First-principles data

crystal & space group & case & functional & remark & result \\
\hline
4H-silicon carbide & - & chlorine-titanium pair (ClC–TiSi), 4H polytype, charge +1, spin 1, on the quasi-cubic site of C and the quasi-cubic site of Si, about Cs symmetry, nucleus: Si with 4 C at 1.88 to 1.90 Å, 5.68 Å from the atom with the most spin & DD-PBE0 on HSE06 geometries & the ground state is unsure & net spin on the atom (in its Voronoi cell) 0.019 electrons \\
monoclinic HfO2 & P21/c & Zr on Hf's site next to interstitial Cu, charge +2, spin 1/2, about C1 symmetry, nucleus: Zr with 7 O at 2.04 to 2.26 Å, part of the defect, 3.8 Å from the atom with the most spin & hybrid DFT (HSE06) & - & net spin on the atom (in its Voronoi cell) 0.002 electrons; net d spin on the atom (in its PAW sphere) 0.001 electrons \\